Simulation summary

formula  symmetry  case  method  remark  result
zinc-blende GaAs  F-43m  Zn on Ga's site, charge -1, no free-carrier scattering, 1e20 defects/cm³  HSE06 (partly with r2SCAN force constants) + T-matrix and Boltzmann transport  the same calculation in r2SCAN missed its lab check on dopants that give free carriers; the defect's scattering is probably a little low; the change in the bonds probably reaches beyond the atoms calculated  mean phonon-defect scattering rate from the force-constant change alone (0.5 THz) 0.0037 ns⁻¹; mean phonon-defect scattering rate from the force-constant change alone (1 THz) 0.070 ns⁻¹; mean phonon-defect scattering rate from the force-constant change alone (1.5 THz) 0.66 ns⁻¹; mean phonon-defect scattering rate from the force-constant change alone (2 THz) 8.2 ns⁻¹; mean phonon-defect scattering rate from the force-constant change alone (3 THz) 14 ns⁻¹; mean phonon-defect scattering rate from the force-constant change alone (4 THz) 0.78 ns⁻¹
alpha-alumina  -  interstitial Li atom, charge +1, defect conc. 1E20 cm-3, w/o free-carrier scattering  r2SCAN + T-matrix and Boltzmann transport  this method missed its lab check on dopants that give free carriers; the defect's scattering is probably a little low  mean phonon-defect scattering rate from the force-constant change alone (2 THz) 0.089 ns⁻¹; mean phonon-defect scattering rate from the force-constant change alone (3 THz) 0.45 ns⁻¹; mean phonon-defect scattering rate from the force-constant change alone (4 THz) 1.5 ns⁻¹; mean phonon-defect scattering rate from the force-constant change alone (6 THz) 13 ns⁻¹; mean phonon-defect scattering rate from the force-constant change alone (8 THz) 58 ns⁻¹; mean phonon-defect scattering rate from the force-constant change alone (12 THz) 99 ns⁻¹
4H-silicon carbide  -  In incorporated on the C sublattice, 4H, C(h) site, charge state +1, 2 unpaired electrons, free-carrier scattering neglected, defect concentration 1×10²⁰ cm⁻³  HSE06 (partly with r2SCAN force constants) + T-matrix and Boltzmann transport  the same calculation in r2SCAN missed its lab check on dopants that give free carriers; the defect's scattering is probably a little low; leaves out scattering by the defect's spin or reorientation; from a small supercell, whose images affect the defect strongly  mean phonon-defect scattering rate from the force-constant change alone (2 THz) 0.63 ns⁻¹; mean phonon-defect scattering rate from the force-constant change alone (3 THz) 3.6 ns⁻¹; mean phonon-defect scattering rate from the force-constant change alone (4 THz) 14 ns⁻¹; mean phonon-defect scattering rate from the force-constant change alone (6 THz) 310 ns⁻¹; mean phonon-defect scattering rate from the force-constant change alone (8 THz) 220 ns⁻¹; mean phonon-defect scattering rate from the force-constant change alone (12 THz) 140 ns⁻¹
zinc-blende AlAs  F-43m  O on As's site, charge +1, O relaxed off the site, no free-carrier scattering, 1e20 defects/cm³  r2SCAN + T-matrix and Boltzmann transport  this method missed its lab check on dopants that give free carriers; the defect's scattering is probably a little low  mean phonon-defect scattering rate from the force-constant change alone (0.5 THz) 0.029 ns⁻¹; mean phonon-defect scattering rate from the force-constant change alone (1 THz) 0.61 ns⁻¹; mean phonon-defect scattering rate from the force-constant change alone (1.5 THz) 5.0 ns⁻¹; mean phonon-defect scattering rate from the force-constant change alone (2 THz) 34 ns⁻¹; mean phonon-defect scattering rate from the force-constant change alone (3 THz) 73 ns⁻¹; mean phonon-defect scattering rate from the force-constant change alone (4 THz) 100 ns⁻¹
cubic diamond (carbon)  -  Na on a lattice site, charge q = 0, 2S = 3, n<sub>def</sub> = 1×10²⁰ cm⁻³  r2SCAN + T-matrix and Boltzmann transport  this method missed its lab check; leaves out scattering by the defect's spin or reorientation; rough, as a distortion around the defect is nearly unstable  mean phonon-defect scattering rate from the force-constant change alone (4 THz) 690 ns⁻¹; mean phonon-defect scattering rate from the force-constant change alone (6 THz) 27 ns⁻¹; mean phonon-defect scattering rate from the force-constant change alone (8 THz) 18 ns⁻¹; mean phonon-defect scattering rate from the force-constant change alone (12 THz) 51 ns⁻¹; mean phonon-defect scattering rate from the force-constant change alone (16 THz) 130 ns⁻¹; mean phonon-defect scattering rate from the force-constant change alone (24 THz) 110 ns⁻¹
ZnO (zinc oxide)  -  Al incorporated on the Zn sublattice, charge +1, defect conc. 1E20 cm-3, w/o free-carrier scattering  HSE06 (partly with r2SCAN force constants) + T-matrix and Boltzmann transport  the same calculation in r2SCAN missed its lab check on dopants that give free carriers; the defect's scattering is probably a little low; the longest shear waves are probably too slow  mean phonon-defect scattering rate from the force-constant change alone (0.5 THz) 0.013 ns⁻¹; mean phonon-defect scattering rate from the force-constant change alone (1 THz) 0.17 ns⁻¹
MgO (magnesium oxide)  -  Sr incorporated on the Mg sublattice, neutral, defect concentration 1 × 10²⁰ cm⁻³  HSE06 (partly with r2SCAN force constants) + T-matrix and Boltzmann transport  the same calculation in r2SCAN missed its lab check  mean phonon-defect scattering rate from the force-constant change alone (2 THz) 0.25 ns⁻¹; mean phonon-defect scattering rate from the force-constant change alone (3 THz) 1.3 ns⁻¹; mean phonon-defect scattering rate from the force-constant change alone (4 THz) 4.7 ns⁻¹; mean phonon-defect scattering rate from the force-constant change alone (6 THz) 37 ns⁻¹; mean phonon-defect scattering rate from the force-constant change alone (8 THz) 110 ns⁻¹; mean phonon-defect scattering rate from the force-constant change alone (12 THz) 180 ns⁻¹
ZnInGaO4  R3m  Ta on In's site, ordered model, charge +2, no free-carrier scattering, 1e20 defects/cm³  r2SCAN + T-matrix and Boltzmann transport  this method missed its lab check on dopants that give free carriers; the defect's scattering is probably a little low; the real, disordered material conducts heat much less well  mean phonon-defect scattering rate from the force-constant change alone (0.5 THz) 0.015 ns⁻¹; mean phonon-defect scattering rate from the force-constant change alone (1 THz) 0.20 ns⁻¹; mean phonon-defect scattering rate from the force-constant change alone (1.5 THz) 1.3 ns⁻¹; mean phonon-defect scattering rate from the force-constant change alone (2 THz) 36 ns⁻¹; mean phonon-defect scattering rate from the force-constant change alone (3 THz) 52 ns⁻¹; mean phonon-defect scattering rate from the force-constant change alone (4 THz) 74 ns⁻¹